formula  space group  case  method  remark  ionization energy [eV]
ordered AlAs0.5Sb0.5  R-3m  (010) slab, slab thickness = 3.8 Å  r²SCAN  -  4.72
copper(II) sulfate  P-42c  (101) slab, slab thickness = 7.9 Å  PBEsol  -  7.35
SrHOBr  P63mc  (11-20) surface, 8.3 Å film  PBEsol  -  6.04
KLi2LuSb2  P-3m1  (11-20) surface, 9.2 Å film  HSEsol  -  3.75
BaAgAsTe3  P21/m  (110) slab, slab thickness = 7.8 Å  HSE06  -  4.51
PoGa2Se4  I4/m  (100) slab, slab thickness = 11.3 Å  HSE06  -  6.19
CuC3NH4I  -  nanosheet  LDA  -  4.67
TaWReS6  -  Cl substituting for S (next to 1 Re and 2 W) in a sheet, 1 in 30  r2SCAN+rVV10  doubtful  5.25
In2Ga2S5Se  C2  (100) slab, slab thickness = 9.3 Å  PBEsol  doubtful: the cells may differ in a second way, such as a distortion that only some of them made, so their differences needn't come from the stated change  6.09
CaGe2P2  R-3m  nanosheet, layer count 1  HSE06  -  5.06
Tl4InI5  -  (010) film, about 10 Å thick, with Au for the outermost In  PBEsol  -  5.10
CaYAgS3  P21/m  (100) slab, slab thickness = 21.9 Å  PBEsol  -  5.57
Cd3Se2Te  Imm2  (010) surface, 19.8 Å film  EV93  -  5.07
FrNa2SbS4  I-42m  (100) slab, slab thickness = 3.7 Å  r²SCAN  -  5.84
ordered Hg0.6Zn0.4Te  Imm2  (010) slab, slab thickness = 11.2 Å  PBEsol  -  4.95
actinium oxychloride  P4/nmm  (100) slab, slab thickness = 8.4 Å  r²SCAN  -  5.49
RbCuO2  Cmcm  (100) slab, slab thickness = 12.1 Å  HSE06  -  4.79
Li2PdBr6  P-31m  nanosheet, layer count 1  r²SCAN  -  7.44
FeAsTe  P21/c  (100) slab, slab thickness = 11.2 Å  N12-SX  -  5.47
CuBiSF2  Cmcm  (100) surface, 7.7 Å film  HSE06  -  6.47
MgCdSSe  Pmc21  (010) slab, slab thickness = 7.2 Å  r²SCAN  -  6.39
ScSe2  C2/m  (001) slab, slab thickness = 5.2 Å  PBEsol  -  5.13
Cd3Hg2S2Te3  R3m  (11-20) slab, slab thickness = 6.6 Å  PBEsol  -  5.30
phosphonium bromide  P4/nmm  nanosheet, 2-layer-thick film  HSE06+D3  -  7.76
Zn2SnGeAs4  I-4  (100) slab, slab thickness = 8.6 Å  BEEF-vdW  -  5.12
SrAuP  P213  (001) surface, 9.8 Å film  HLE16  -  4.62
BaVS3  Cmc21  (110) surface, 23.0 Å film  HSE06  doubtful  4.36
Tl2HSBr  -  slab cut parallel to the (100) plane, around 12 Å in thickness, indices relative to the ordered structure's axes  r²SCAN  -  5.04
barium thioaluminate  I422  (100) slab, slab thickness = 11.5 Å  LDA  -  6.28
Fr2Te3  Cmc21  (110) surface, 6.9 Å film  HSE06  -  4.37
ZrSSe  P2/m  nanosheet, 2-layer-thick film  HSE06+D3  -  6.45
LiBa2CuP2  P-6m2  (11-20) slab, slab thickness = 10.7 Å  HISS  -  3.47